Compound & Symmetry & Case & Functional & WF [eV] \\
\hline
orthorhombic WPtSi4 & Cmce & (101)-oriented surface & r2SCAN & 4.75 \\
cubic Rh2InGa & Fm-3m & (331)-oriented surface & r2SCAN & 4.62 \\
cubic ScHfOs2 & Fm-3m & (211)-oriented surface & PBEsol & 3.86 \\
orthorhombic HfMo2N4 & Pnnm & (110)-oriented surface & r2SCAN & 4.53 \\